formula & case & functional & remark & ¹⁷O QCC (C_Q) [MHz] \\
\hline
InGaZnO₄ in a low-density amorphous state at 5.53 g/cm³ & O atom (bonded to 1 In, 1 Ga and 1 Zn; 3.77 Å from the defect) at an O vacancy holding one H (charge -1; as H on metal; the missing O was bonded to 2 In, 1 Ga and 1 Zn; nearest metals Zn at 1.9 Å, Ga at 2.0 Å, In at 2.6 Å, In at 2.8 Å and Ga at 3.2 Å) & HSE06 on r2SCAN geometries & such values missed their lab check; a learned potential made the glass; metals trap two of the electrons, and in HSE06 such forms are almost never as stable as charge +1 & 5.86 \\